First-principles data

HSE06 predicts that an O vacancy (charge +1; the missing O was bonded to 1 Ga and 2 Zn; nearest metals Ga at 1.6 Å, Zn at 2.0 Å, Zn at 2.4 Å, Ga at 2.7 Å and Ga at 2.7 Å) in a-InGaZnO4 cooled at a rate of 270 × 10¹² K/s (remark: not checked against measurements; a learned potential made the glass) has an energy of charge state q minus the mean energy of states q−1 and q+1 (q is never stable when positive) of 0.64 eV.